Calculated properties

compound & space group & functional & result \\
\hline
TiCrPd$_6$ & #123 & r²SCAN & single-crystal elastic constant C11 219 GPa; single-crystal elastic constant C12 158 GPa; single-crystal elastic constant C13 150 GPa; single-crystal elastic constant C33 222 GPa; single-crystal elastic constant C44 97.5 GPa; single-crystal elastic constant C66 110 GPa \\
Y3RhGa3Ge2 & P-62m & r²SCAN & unscreened Drude plasma energy 2.92 eV; minimum Drude plasma frequency over polarization directions 2.75 eV; lowest plasmon excitation energy 14.94 eV; solar absorptance α$_s$ (opaque) 49 %; visible light transmittance of a 10 nm film 20 %; hyperbolic window width 0.00 eV \\